Computed values

rhombohedral F7Li3V in R3m, #160; PBE+U; magnetization M 0.09 μB/atom
tetragonal AlLa2O6Ru in P4/mmm, #123, at 12 GPa; DFT (PBEsol); magnetization M 0.01 μB/atom
KMnAl10O17 in R3m; PBE+U; magnetization M 0.14 μB/atom
orthorhombic F7Li2MgNi in Imma, #74; PBE+U; magnetization M 0.00 μB/atom